Within r2SCAN+U, Co1 Cu1 O2 [P4₂/mmc] is found to have a bulk modulus K of 150 GPa. As14 Cr1 Cs8 O4 [C2] was studied in r2SCAN+rVV10, where its bulk modulus K equals 12 GPa. Bi2 Mn1 Te4 [R3̄m] was studied in r2SCAN+rVV10, where its bulk modulus K equals 33 GPa. Within DFT-r2SCAN, C5 Mn12 Ta12 [Imm2] is found to have a bulk modulus K of 163 GPa. Within DFT-r2SCAN, B1 Mn5 Si3 [P6₃/mcm] is found to have a bulk modulus K of 164 GPa. Within DFT-r2SCAN, Mn1 S4 Sc1 Zr1 [Imma] is found to have a bulk modulus K of 81 GPa. B1 Si1 W1 [P6₃mc] was studied in DFT-r2SCAN, where its bulk modulus K equals 248 GPa. Within r2SCAN+U, Co1 Mn2 O6 W1 [R3] is found to have a bulk modulus K of 152 GPa. C2 Co2 La1 Sc1 [P4̄m2] was studied in DFT-PBEsol, where its bulk modulus K equals 152 GPa. Be1 F4 Li2 [Fd3̄m] was studied in r2SCAN+rVV10, where its bulk modulus K equals 90 GPa. Within r2SCAN+U, CoFeVO5 [Cmc21] is found to have a bulk modulus K of 112 GPa. V9Cr3Ni4 [P42/mmc] was studied in DFT-r2SCAN, where its bulk modulus K equals 190 GPa. O5 V2 [Pnma] was studied in r2SCAN+U+rVV10, where its bulk modulus K equals 53 GPa. In the lab, O5 V2 (Pmmn) shows a bulk modulus of 50 GPa. Within r2SCAN+U, Cu3 Fe4 Nd1 O12 [Im3̄] is found to have a bulk modulus K of 209 GPa. In1 Ti1 V2 [Fm3̄m] was studied in DFT-r2SCAN, where its bulk modulus K equals 111 GPa. Th8PaNi18Ir27 [P6/mmm] was studied in DFT-r2SCAN, where its bulk modulus K equals 242 GPa. Within DFT-r2SCAN, Bi1 O6 Sb1 Sn1 [P312] is found to have a bulk modulus K of 146 GPa. Se2 Te1 Zn3 [Imm2] was studied in r2SCAN+rVV10, where its bulk modulus K equals 62 GPa. Within DFT-r2SCAN, Al1 Mn2 [I4/mmm] is found to have a bulk modulus K of 87 GPa. Cr1 Li2 Mn1 O5 Sc1 [Cc] was studied in DFT-r2SCAN, where its bulk modulus K equals 123 GPa.